Computed values

Task: estimate the DFT (r2SCAN) result for RbZnCoH6 in P312.
Answer: conduction-band effective mass 1.62 m_0

Q: What does DFT (r2SCAN) give for Cs2KMoF6 in Fm-3m (remark: doubtful)?
A: The conduction-band effective mass is 4.44 m_0.

Task: estimate the hybrid DFT (HSE06) result for LiCoSi₂O₆ in R3.
Answer: conduction-band effective mass 3.21 m_0

Task: estimate the DFT (PBEsol) result for Cs2CuRhF6 in Fm-3m.
Answer: conduction-band effective mass 1.20 m_0

Q: What does r²SCAN+rVV10 give for Mo2O2ICl7 in P1 (+0.75% biaxial strain in the (100) plane)?
A: The conduction-band effective mass is 1.50 m_0.

Q: What does LAK give for Ca₄PbBi₂O₂ in Pmm2?
A: The conduction-band effective mass is 0.23 m_0.

Task: estimate the mBEEF result for CaWS₄ in P2/c.
Answer: conduction-band effective mass 1.31 m_0

Task: estimate the r²SCAN+D3(BJ) result for rhombohedral S in R-3 (+2.25% biaxial strain in the (0001) plane, other dimensions held).
Answer: conduction-band effective mass 1.03 m_0

Q: What does rVV10 give for C₂H₇N₃S₂ in P-1 (at 3 GPa) (remark: doubtful: the cell may not be fully relaxed)?
A: The conduction-band effective mass is 1.70 m_0.

Q: What does hybrid DFT (HSE06) give for Fr₂AsOF₅ in I4mm (-2.4% uniaxial strain along [110], other dimensions held)?
A: The conduction-band effective mass is 0.56 m_0.

Q: What does DFT (PBEsol) give for CdInGaGeN4 in I-4 (-1% uniaxial strain along [100])?
A: The conduction-band effective mass is 0.09 m_0.

Task: estimate the AM05 result for Na₂AlH₅ in P4/mmm (+2.4% biaxial strain in the (110) plane).
Answer: conduction-band effective mass 0.43 m_0

Q: What does DFT (r2SCAN) give for Cd5Zn2Se7 in R3m (+1.5% biaxial strain in the (0001) plane)?
A: The conduction-band effective mass is 0.10 m_0.

Task: estimate the DFT (r2SCAN) result for Mg₃HgSSe₃ in Pm.
Answer: conduction-band effective mass 0.19 m_0

Q: What does DFT (PBEsol) give for Sn₂Zr₂S₇Se in P3m1?
A: The conduction-band effective mass is 0.65 m_0.

Q: What does AM05 give for AgCd₂AlTe₄ in I-42m?
A: The conduction-band effective mass is 0.09 m_0.